Computed values

With PBE+D3(BJ), we obtain for Sb substituting for Se (site 3 of 4) in TiSn3Se8 [C2/m] (6.25% Sb) a DOS within ~0.4 eV of EF of 0.276 states/eV per atom.
Calculations on the (100) facet of CsNa2BO3 [Pmmn, #59] (d_slab = 5.9 Å) with PBE+D3(BJ) yield an EA of 1.1 eV.
With r2SCAN+D3(BJ), we obtain for Hf2ZrS4Te2 [C2/m, #12] an atomic volume of 26 Å³ per atom.
Calculations on Br replacing S (next to 3 Mo) in ZrMoS4 [P-6m2, #187] (1 out of 16) with r2SCAN+D3(BJ) yield an a-axis lattice constant of 3.382 Å, a cell parameter along the c axis of 12.29 Å, an average distance from the dopant site to its 3 nearest neighbors of 2.640 Å and an atomic volume change ΔΩ/Ω0 of 1.379 %.
With PBE+D3(BJ), we obtain for an ultrathin sheet of tetragonal FeTe (4-layer stack) an average distance from each atom to its closest neighbor of 2.558 Å, a vertical distance between the top and bottom atoms of 22.52 Å and an average layer spacing d_avg of 6.280 Å.
Calculations on Li2BaCaH6 [Fm-3m] with MACE-MPA-0 (machine-learned potential) yield an atomic volume of 11 Å³ per atom.
Calculations on In replacing Zn (next to 3 S and 1 Se) in ordered ZnS0.5Se0.5 [R3m, #160] (1 out of 14) with r²SCAN yield a maximum spin magnetic moment on a single atom of 0.247 μ_B.
Calculations on the (11-20) facet of CoAg [P-6m2, #187] (d_slab = 6.8 Å) with PBE yield a surface energy per unit area of 1.0 J m-2.
With HSE06@PBE, we obtain for the (100) facet of LaBiOSe2 [P4/nmm, #129] (d_slab = 8.2 Å) a calculated Eg of 1.5 eV.
With PBEsol, we obtain for SnPb5Cd2Se2Te6 [Fmmm, #69] (remark: doubtful: the cell and its end members may not have kept one structure) a mixing energy relative to Pb3CdSeTe3 and Sn3CdSeTe3 in the Pmmm structure of 4.360 meV atom⁻¹.
Calculations on an ultrathin sheet of beta-GaSe (4-layer stack) with HSE06@PBE yield a VBM depth below vacuum of 5.6 eV. As measured, GaSe (phase not stated) has an ionisation energy of 5.4 eV.
With PBE, we obtain for the (010) facet of Mo2C [Pbcn, #60] (d_slab = 12.1 Å) a DOS within ~0.2 eV of EF of 0.664 states/eV per atom.